{"formula": "Na(H2SO4)3(HSO4)", "sg": "No. 1", "xc": "r2SCAN+rVV10 shifted to the HSE06 gap", "refractive index at 589 nm (at 48° from a)": 1.51, "refractive index at 589 nm (at 54° from b)": 1.53, "refractive index at 589 nm (at 36° from b)": 1.58}
{"formula": "Cs2SeS4", "sg": "C2/m", "xc": "r2SCAN+rVV10 shifted to the HSE06 gap", "refractive index at 589 nm (nearly perpendicular to the bc plane)": 2.15, "refractive index at 589 nm (along b)": 3.18, "refractive index at 589 nm (at 6° from c)": 3.68}
{"formula": "layered double perovskite La2CuSnO6", "xc": "r2SCAN shifted to the HSE06 gap", "refractive index at 589 nm (along c)": 2.01, "refractive index at 589 nm (along a)": 2.23, "refractive index at 589 nm (along b)": 2.23}
{"formula": "Na2TlCl3", "sg": "No. 26", "xc": "r2SCAN shifted to the HSE06 gap with spin–orbit coupling", "refractive index at 589 nm (along a)": 1.89, "refractive index at 589 nm (along b)": 1.88, "refractive index at 589 nm (along c)": 1.89}
{"formula": "C28H22Cl2N4O8Re2", "sg": "No. 2", "xc": "r2SCAN+rVV10 shifted to the HSE06 gap", "refractive index at 589 nm (at 32° from a)": 1.85, "refractive index at 589 nm (at 44° from b)": 1.95, "refractive index at 589 nm (at 35° from c)": 2.10}
{"formula": "K2AgLaCl6", "sg": "No. 14", "xc": "r2SCAN+rVV10 shifted to the HSE06 gap", "refractive index at 589 nm (at 25° from c)": 1.73, "refractive index at 589 nm (at 58° from a)": 1.74, "refractive index at 589 nm (along b)": 1.74}
{"formula": "Na2Tm2US6", "sg": "No. 12", "xc": "r2SCAN shifted to the HSE06 gap", "refractive index at 589 nm (perpendicular to the ab plane)": 2.06, "refractive index at 589 nm (at 15° from a)": 2.25, "refractive index at 589 nm (at 15° from b)": 2.25}
{"formula": "C20H14ClN", "sg": "No. 2", "xc": "r2SCAN+rVV10 shifted to the HSE06 gap", "refractive index at 589 nm (at 20° from b)": 1.63, "refractive index at 589 nm (at 40° from c)": 2.03, "refractive index at 589 nm (at 53° from a)": 2.24}
{"formula": "BaCa2Te3", "sg": "No. 164", "xc": "r2SCAN+rVV10 shifted to the HSE06 gap", "refractive index at 589 nm (across c)": 2.59, "refractive index at 589 nm (along c)": 2.62}
{"formula": "Rb2KBi2Cl9", "sg": "No. 150", "xc": "r2SCAN shifted to the HSE06 gap with spin–orbit coupling", "refractive index at 589 nm (across c)": 1.99, "refractive index at 589 nm (along c)": 2.00}
{"formula": "K2LaPuS4", "sg": "P2/m", "xc": "r2SCAN+rVV10 shifted to the HSE06 gap", "refractive index at 589 nm (nearly perpendicular to the ab plane)": 2.08, "refractive index at 589 nm (at 3° from a)": 2.28, "refractive index at 589 nm (along b)": 2.32}
{"formula": "YIn2CrS6", "sg": "R3", "xc": "r2SCAN shifted to the HSE06 gap", "refractive index at 589 nm (across c)": 3.00, "refractive index at 589 nm (along c)": 3.02}
{"formula": "CsBiMgTe3", "sg": "No. 11", "xc": "r2SCAN shifted to the HSE06 gap with spin–orbit coupling", "refractive index at 589 nm (along b)": 2.66, "refractive index at 589 nm (at 15° from a)": 3.16, "refractive index at 589 nm (at 35° from c)": 3.44}
{"formula": "ErPN2", "sg": "No. 11", "xc": "r2SCAN shifted to the HSE06 gap", "refractive index at 589 nm (along b)": 1.86, "refractive index at 589 nm (nearly perpendicular to the ab plane)": 2.40, "refractive index at 589 nm (at 8° from a)": 2.47}
{"formula": "Sr4ScV3O12", "sg": "I4/mmm", "xc": "r2SCAN+U shifted to the HSE06 gap", "refractive index at 589 nm (across c)": 3.33, "refractive index at 589 nm (along c)": 2.76}
{"formula": "(N2H6)(H2PO4)2", "sg": "No. 14", "xc": "r2SCAN+rVV10 shifted to the HSE06 gap", "refractive index at 589 nm (at 36° from c)": 1.55, "refractive index at 589 nm (along b)": 1.57, "refractive index at 589 nm (at 25° from a)": 1.58}